Computed values

| Formula | Space group | Method | Theoretical band gap [eV] | experiment |
|---|---|---|---|---|
| Ca2CuGa2As3 | P-6m2, #187 | HSE06 | 0.64 | - |
| Cu2Al2Te3S | C2, #5 | DD-r²SCANH with spin-orbit coupling | 2.10 | - |
| Sr6Zn3In2Sn2Se16 | I213, #199 | HSE06 | 2.59 | - |
| MgTi3V2Si2O16 | P21/c, #14 | HSE06 | 4.16 | - |
| glaserite-type Tl2MoO4 | P-3m1 | DD-r²SCANH with spin-orbit coupling | 4.77 | - |
| CdZnAlAsSe2 | P2, #3 | r²SCAN | 1.39 | - |
| CaZn(AsO4)(OH) | P212121, #19 | HSE06 | 4.87 | - |
| Y7Cu16Sc8GaTe32 | Cm, #8 | HSEsol | 0.56 | - |
| Sr2CuAsTe | P63/mmc, #194 | an optimally tuned hybrid with spin-orbit coupling | 1.18 | - |
| Ba4Sr5B6N12 | P-43m | HSE06 | 3.07 | - |
| Ba3V6O17(O2) | P1, #1 | r²SCAN | 2.73 | - |
| CuZnGeO4 | P21/c, #14 | HSE06 | 3.81 | - |
| ilmenite-type NaNbO3 | R-3, #148 | HSE06 | 5.66 | NaNbO3 (orthorhombic perovskite, Pbcm): band gap 3.45 eV |
| AlAsO4 | Cmmm, #65 | DD-RSH-CAM with spin-orbit coupling | 5.25 | - |
| B14As3P11 | P-4m2 | r²SCAN+rVV10 | 1.03 | - |
| W5Re2C7 | Amm2, #38 | PBEsol | 0.00 | - |
| CdBe3Te4 | P-43m, #215 | DD-r²SCANH with spin-orbit coupling | 2.68 | - |
| NaLaSiO4 | Pnma | HSE06 | 6.07 | - |
| MnInCrS4 | Imma, #74 | HSE06 | 2.25 | - |
| Ba2NbAs3 | Pnma, #62 | HSE06 | 0.86 | - |
| Ta2MnCo5B2 | P4/mbm | r²SCAN | 0.00 | - |
| Ti2Mn3Ge | P63/mmc, #194 | r²SCAN | 0.00 | - |
| KBiO3 | Fd-3m | HSE06 | 1.09 | KBiO3 (phase not stated): band gap 2.04 eV |
| Al17P18H3 | Cm | HSE06 | 2.23 | - |
| Li3Mg2Be2Al3S10 | P21 | HSE06 | 5.12 | - |
| Ga8SbBr8Cl7 | P2, #3 | rev-vdW-DF2 | 1.37 | - |
| LiCuMgSiSe4 | I-4, #82 | HSE06 | 2.69 | - |
| SrCa2MoO6 | P-1 | r²SCANh | 3.75 | - |
| SrCaTi2O6 | Pmc21, #26 | HSE06 | 3.88 | - |
| Na3VO4 | Pnma, #62 | HSE06 | 5.65 | - |
| Zn2RuCl6 | C2/m, #12 | G0W0 with spin-orbit coupling | 3.77 | - |
| TlNb3O8 | Pmmn, #59 | r²SCAN | 2.77 | - |